First-principles data

According to HSE06//r2SCAN+rVV10, the removal of one surface atom as MgBr2(g) on hydroxylated MgO(111) surface (13.1 bridging OH per nm²) after substitution of 9.8 OH per nm² with Br (in-plane supercell area: 0.92 nm2) (remark: not checked against measurements; a rebuilt layer, which a real surface needn't reach; an upper bound) has a removal energy (at the easiest site found, with any ligands taken from the surface) of 1.47 eV.
According to rev-vdW-DF2//r2SCAN+rVV10, the removal of one surface atom as ZrCl4(g) on restructured clean m-ZrO2(001) after substituting 2 Cl for each of 5.6 O atoms per nm² (in-plane supercell area: 1.07 nm2) (remark: not checked against measurements; a rebuilt layer, which a real surface needn't reach; an upper bound) has a removal energy (at the easiest site found, with any ligands taken from the surface) of 2.58 eV.
At the rev-vdW-DF2//r2SCAN+rVV10 level, the removal of one surface atom as SiF4(g) on amorphous Si2N2O surface carrying 1.7 NH2, 3.4 OH and 3.4 NH per nm², with 5.1 HF per nm² adsorbed (in-plane supercell area: 1.18 nm2) (remark: not checked against measurements; a rebuilt layer, which a real surface needn't reach; an upper bound; one patch of a glass that a learned potential made; the starting surface has a lower form) shows a removal energy (at the easiest site found, with any ligands taken from the surface) of 4.56 eV.
According to r2SCAN+rVV10, the removal of one surface atom as TiF4(g) on fluorinated anatase TiO2(001) carrying 4.7 atop F per square nanometre, after uptake of 1.6 HF per square nanometre (in-plane supercell area: 1.28 nm2) (remark: not checked against measurements; a rebuilt layer, which a real surface needn't reach; an upper bound) has a removal energy (at the easiest site found, with any ligands taken from the surface) of 3.45 eV.
According to r2SCAN+rVV10, the removal of one surface atom as H2O(g) on rearranged form of fluorinated hexagonal La2O3(0001), with F, after adsorbing 3.3 HF per nm² (1.20 nm² cell) (remark: not checked against measurements; a rebuilt layer, which a real surface needn't reach; an upper bound) has a removal energy (at the easiest site found, with any ligands taken from the surface) of 1.48 eV.
According to rev-vdW-DF2//r2SCAN+rVV10, the removal of one surface atom as YF3(g) on fluorinated cubic bixbyite Y2O3(111) (initial bridging F density 3.1 nm⁻²) at an adsorbed HF coverage of 2.1 nm⁻² (in-plane supercell area: 1.94 nm2) (remark: not checked against measurements; an upper bound) has a removal energy (at the easiest site found, with any ligands taken from the surface) of 7.27 eV.
At the rev-vdW-DF2//r2SCAN+rVV10 level, the removal of one surface atom as SrF2(g) on TiO2-ended tetragonal SrTiO3(001) after HF adsorption at 14.9 per nm² on the bare surface (in-plane supercell area: 1.21 nm2) (remark: not checked against measurements; a rebuilt layer, which a real surface needn't reach; an upper bound) shows a removal energy (at the easiest site found, with any ligands taken from the surface) of 4.48 eV.
According to RPBE//r2SCAN+rVV10, the removal of one surface atom as SiCl4(g) on 4H-SiC(11-20) + 14.9 HCl/nm² (adsorbed on the bare surface) (in-plane supercell area: 1.07 nm2) (remark: not checked against measurements; a rebuilt layer, which a real surface needn't reach; an upper bound) has a removal energy (at the easiest site found, with any ligands taken from the surface) of 2.21 eV.